1. TiMoBr2Cl4 (space group C2): r2SCAN+U+rVV10 mass density 3.56 g cm⁻³, formation energy ΔE_cp relative to the most competing phases 13 meV/atom